Simulation summary

With TASK, we obtain for rhombohedral CuSbF6 in No. 148 a net spin moment of 0.01 Bohr magnetons per atom.
Calculations on tetragonal Fe6ZnSi in No. 123 (on the lattice of Fe6SnSi) with DFT (r2SCAN) (remark: doubtful: it relaxed to a cell whose proportions differ from the given one's by over 8%) yield a net spin moment of 1.93 Bohr magnetons per atom.